Simulation summary

Compound & System & Method & Remark & E$_{seg}$,min (from a bulk Mo substitutional site, negative if bound) [eV] \\
\hline
Br solute atom at the [1$\bar{1}$0]-axis Σ3 symmetric tilt CSL boundary on the (112) plane of bcc Mo & area per solute atom of 0.73 nm² & RPBE & the same calculation in r2SCAN missed its lab check & -0.44 \\